First-principles data

With HSE06, we obtain for chalcopyrite ZnSiP2 [I-42d] a computed energy band gap of 1.97 eV. When it is measured, the band gap is 2.13 eV (chalcopyrite, 300 K, pseudodirect, undoped).

With DD-r2SCANH with spin-orbit coupling, we obtain for PbBeGeO$_4$ [Cm, #8] a computed energy band gap of 5.89 eV.

Calculations on CsRbCoH5 [P21/m] with r2SCAN yield a total magnetic moment per atom of 0.00 μB/atom.

Calculations on PdP$_4$S$_5$ [Pbca, #61] with r2SCAN, of the electrons alone, at long wavelengths yield an index of refraction (n) of 2.538 and a refractive index anisotropy (Δn) of 0.144.